DFT results

LuF3(10-10) surface (P-3m1), 13.4 Å film by PBEsol => mean nearest-neighbour (NN) spacing 2.167 Å, height difference between the highest and lowest nuclei in the film 12.15 Å, minimum atomic pair distance r_min 2.127 Å
Sc4In3N7 (R-3m), Ti_Sc defect (site 2 of 2), 8.33% Ti by PBE => cell parameter a 3.245 Å, cell parameter along the c axis 55.50 Å, mean distance between the dopant and its 6 nearest neighbours 2.195 Å, change in average atomic volume -0.997 %
Na2MoO4 (Fd-3m) by HSE03 => calculated largest spacing between adjacent energy levels near the Fermi level 5.670 eV, calculated E_LUMO − E_HOMO 5.670 eV [measured: optical gap 4.57 eV (absorption edge from [F(R)hv]^2 plot, UV-Vis diffuse reflectance)]
BiPd(10-10) surface (P63/mmc), 7.4 Å film by PBEsol => mean nearest-neighbour (NN) spacing 2.775 Å, height difference between the highest and lowest nuclei in the film 5.846 Å, minimum atomic pair distance r_min 2.772 Å
Al, thin film exposing the (0001) face, about 12 Å thick, with Cu for the outermost Al by r2SCAN => work function Φ 4.64 eV
Sc2BiO4Br, thin film exposing the (101) face, about 7 Å thick (on the ordered crystal's own axes) by r2SCAN => VBM depth below vacuum 5.57 eV
Sc2InN3(10-10) surface (P-3m1), 5.6 Å film by r2SCAN => VBM depth below vacuum 3.97 eV
MgHf2O5(001) surface (Cmcm), 15.5 Å film by PBE => VBM depth below vacuum 5.45 eV
InGaAsSb (R3m), neutral Sb interstitial, 28-atom cell by PBE => maximum host-atom displacement 2.080 Å
InGaAl2O6 (R3), Si substituting for In, 1 in 4 by PBE+D3(BJ) (remark: doubtful: it includes the strain energy of another functional's geometry) => energy of substitution 0.16 eV
HfNbW2C3 (R3m), Ti substituting for Nb, 1 in 4 by PBE => electronic density of states near the Fermi level (within about 0.4 eV) 0.304 states/eV per atom
TiSi2, thin film exposing the (001) face, about 7 Å thick by PBEsol => work function Φ 4.49 eV
Sb3GaS4Te2 (Cm) by LDA (remark: doubtful: it includes the strain energy of another functional's geometry) => ΔEf -0.29 eV atom⁻¹
AlCu(001) surface (C2/m), 21.6 Å film by LDA => work function Φ 4.71 eV
lautite (CuAsS) (Pnma) by r2SCAN+SOC => electronic density of states near the Fermi level (within about 0.4 eV) 0.072 states/eV per atom
HfWNi4(100) surface (C2/m), 3.9 Å film by PBE => electronic density of states near the Fermi level (within about 0.2 eV) 1.216 states/eV per atom